First-principles data

With r²SCAN+rVV10, we obtain for CaBi2O4 in C2/m a mean Bader atomic volume of calcium of 11.8 Å³, a mean Bader atomic volume of bismuth of 22.5 Å³ and a mean Bader atomic volume of oxygen of 15.3 Å³.
With r2SCAN, we obtain for Ba₃Ta₂N₅F₂ in I4/mmm, tetragonal a wavelength at the reflectance minimum of 410 nm and a minimum reflectance of the dip of 21 %.